Calculated properties

Formula	Space group	System	Functional	Remark	E<sub>surf</sub> [J m-2]
rhombohedral IrRu(11-20) surface	R-3m, no. 166	4.1-Å-thick slab	PBEsol	doubtful: it includes the strain energy of another functional's geometry	3.3
orthorhombic PtSi(100) surface	-	8.4-Å-thick slab	PBEsol	-	1.8
InGa4	P4/nbm	(100) surface, 8.6 Å film	PBEsol	-	0.6
Pb4S3Te	C2/m	(100) surface, 14.2 Å film	MACE-MPA-0 (machine-learned potential)	-	0.2
C14 Be<sub>2</sub>V(10-10) surface	-	11.3-Å-thick slab	PET-MAD-S 1.6 (machine-learned potential)	-	3.0
Y2Sc2InN5	C2/m	(100) surface, 4.7 Å film	PET-OMat-S+D3(BJ) (machine-learned potential)	-	3.0
rhombohedral InTl(11-20) surface	R-3m, no. 166	7.0-Å-thick slab	PBE	-	0.3
rhombohedral ordered Hg<sub>0.8</sub>Zn<sub>0.2</sub>Se(11-20) surface	R3m, no. 160	8.5-Å-thick slab	PET-OMat-S (machine-learned potential)	-	0.1